Calculated properties

Task: estimate the LAK on r2SCAN geometries result for an In atom (neighbours O at 2.06, 2.15, 2.18 and 2.32 Å; H at 1.81 Å; nearest metal Zn at 3.10 Å; 1.81 Å from the defect) at an O vacancy with one H 2.5 Å away (charge -1; as H on metal; the missing O was bonded to 3 In; the metals nearest to the vacant site are In at 1.9 Å, In at 2.2 Å, In at 2.4 Å, In at 2.5 Å and Ga at 3.6 Å) in amorphous mixed oxide of indium, gallium and zinc in the atomic proportions 5:1:6 (remark: such values missed their lab check, which had only other elements; a learned potential made the glass; it may ionize in a larger cell; metals trap two of the electrons, and in HSE06 such forms are almost never as stable as charge +1; includes a lasting rearrangement of the glass).
Answer: ¹¹⁵In quadrupolar coupling constant C_Q -187 MHz and electric field gradient asymmetry parameter 0.89

Q: What does HSE06 on r2SCAN geometries give for an In atom (bonded to 5 O; to 6 O without the defect; 3.80 Å from the defect) at interstitial H (charge -1; as a hydroxyl; nearest metals Ga at 2.3 Å, Ga at 2.4 Å, In at 2.8 Å, In at 3.0 Å and In at 3.1 Å) in indium gallium oxide (amorphous, 3 In per 1 Ga) (remark: such values missed their lab check, which had only other elements; a learned potential made the glass; it may ionize in a larger cell; metals trap two of the electrons, and in HSE06 such forms are almost never as stable as charge +1)?
A: The ¹¹⁵In quadrupolar coupling constant C_Q is 289 MHz.

Q: What does r²SCAN give for an In atom (bonded to 5 O; to 6 O without the defect; 2.46 Å from the defect) at an O vacancy (charge +2; the missing O was bonded to 3 In and 1 Zn; nearest metals Zn at 1.8 Å, In at 2.5 Å, In at 2.7 Å, In at 2.7 Å and Zn at 3.0 Å) in indium zinc oxide (amorphous, 1 In per 1 Zn) (remark: such values missed their lab check, which had only other elements; a learned potential made the glass; includes a lasting rearrangement of the glass)?
A: The ¹¹⁵In quadrupolar coupling constant C_Q is 370 MHz and the electric field gradient asymmetry parameter is 0.53.

Task: estimate the HSE06 on r2SCAN geometries result for an In atom (bonded to 5 O at 2.03 to 2.31 Å) in amorphous-phase In2O3 (quenched structure 6, no defects) (remark: such values missed their lab check, which had only other elements; a learned potential made the glass; the sign means little, as η is near 1).
Answer: ¹¹⁵In quadrupolar coupling constant C_Q 170 MHz

Q: What does r²SCAN give for an In atom (bonded to 5 O at 2.06 to 2.26 Å) in indium zinc oxide (amorphous, 1 In per 5 Zn) (quenched structure 4, no defects) (remark: such values missed their lab check, which had only other elements; a learned potential made the glass)?
A: The ¹¹⁵In quadrupolar coupling constant C_Q is 120 MHz and the electric field gradient asymmetry parameter is 0.44.

Task: estimate the HSE06 on r2SCAN geometries result for an In atom (bonded to 5 O at 2.04 to 2.29 Å) in amorphous In-Zn oxide (In:Zn = 5:1) (defect-free, quenched sample 7) (remark: such values missed their lab check, which had only other elements; a learned potential made the glass).
Answer: ¹¹⁵In quadrupolar coupling constant C_Q 231 MHz

Q: What does LAK on r2SCAN geometries give for an In atom (bonded to 5 O; 2.56 Å from the defect) at an O vacancy (charge 0; the missing O was bonded to 2 In, 1 Ga and 1 Zn; nearest metals Ga at 1.5 Å, In at 2.1 Å, In at 2.6 Å, Zn at 2.9 Å and Zn at 3.0 Å) in amorphous mixed oxide of indium, gallium and zinc in the atomic proportions 3:2:1 (remark: such values missed their lab check, which had only other elements; a learned potential made the glass; the sign means little, as η is near 1)?
A: The ¹¹⁵In quadrupolar coupling constant C_Q is -323 MHz.

Task: estimate the LAK on r2SCAN geometries result for an In atom (bonded to 4 O; 2.78 Å from the defect) at interstitial H (charge -1; as H on metal; nearest metals Zn at 1.6 Å, Ga at 1.8 Å, In at 2.8 Å, In at 3.1 Å and In at 3.3 Å) in amorphous mixed oxide of indium, gallium and zinc in the atomic proportions 2:1:2 (remark: such values missed their lab check, which had only other elements; a learned potential made the glass; usually not the lowest form at this charge).
Answer: ¹¹⁵In quadrupolar coupling constant C_Q 184 MHz